Simulation summary

formula, system, method, remark, result
clean (110)-oriented NiAl surface, "surface Ni atom (bonded to H, 6 Al and 4 Ni; 0.2 Å below the adsorbate-free surface's top heavy atom; one of 2 alike) beside reacted AsH3 (split into AsH (on Al and Ni) and 2 × H (on Ni)), areal coverage of 1.08 per square nanometer", r2SCAN ΔSCF on r2SCAN+rVV10 geometries, "its lab check passed, but had no case like this; other products may be lower", "core-level Ni 2p3/2 binding energy (from the Fermi level, calibrated to one measured line) 852.73 eV; core-level Ni 2p3/2 binding-energy shift (relative to the substrate's own line) -0.14 eV; initial-state part of the Ni 2p3/2 shift (relative to the substrate's own line) -0.12 eV; final-state (screening) part of the Ni 2p3/2 shift (relative to the substrate's own line) -0.02 eV"
"bare NiSi(010), in the setting Pnma, whose b is the shortest axis", "surface Ni atom (bonded to H and 5 Si, and to Si of the adsorbate; 0.2 Å above the adsorbate-free surface's top heavy atom) beside reacted SiH3Cl (split into SiH3 (on Ni and Si) and Cl (on Si)), coverage 0.89 per nm²", RPBE ΔSCF on r2SCAN+rVV10 geometries, "its lab check passed, but had no case like this; the thin slab distorts; the surface is metastable, as it has a lower form; its calibration, in a metal, may not carry over; other products may be lower", "core-level Ni 2p3/2 binding energy (from the Fermi level, calibrated to one measured line) 853.15 eV"